Mn<sub>3</sub>As<sub>2</sub> (No. 216), transition: Néel by r2SCAN linear response -> Curie-Weiss temperature from linear response -1892 K